orthorhombic HfNi₂Si (Pmma, #51), (001)-oriented surface, 18.1 Å thin film by r²SCAN => average distance from each atom to its closest neighbor 2.412 Å, slab thickness between the outermost nuclei 16.36 Å, shortest interatomic distance 2.294 Å
HfRu2Ge (Fm-3m), (110) surface, 6.6 Å film by r²SCAN => average distance from each atom to its closest neighbor 2.622 Å, slab thickness between the outermost nuclei 4.483 Å, shortest interatomic distance 2.562 Å
orthorhombic Na₂FrP (Pmmn, #59), (100)-oriented surface, 5.0 Å thin film by r²SCAN => average distance from each atom to its closest neighbor 2.947 Å, slab thickness between the outermost nuclei 2.770 Å, shortest interatomic distance 2.773 Å
orthorhombic Cu₂SiS₂Se (Imm2, #44), (010)-oriented surface, 5.5 Å thin film by HSE06 => average distance from each atom to its closest neighbor 2.180 Å, slab thickness between the outermost nuclei 3.712 Å, shortest interatomic distance 2.081 Å